Calculated properties

- magnesium cadmium oxide (Mg<sub>5</sub>CdO<sub>6</sub>) [C2/m], (10-1) surface, terminated by O over Mg<sub>5</sub>CdO<sub>4</sub>: r2SCAN empty surface state depth below E<sub>C</sub> 0.59 eV, isotropic part of the surface stress tensor (positive for tension) 3.5 N/m
- Ba(OH)<sub>2</sub>·H<sub>2</sub>O(120) slab [Pmc2<sub>1</sub>], terminated by H over H and Ba: r2SCAN+rVV10 empty surface state depth below E<sub>C</sub> 0.42 eV, isotropic part of the surface stress tensor (positive for tension) 0.6 N/m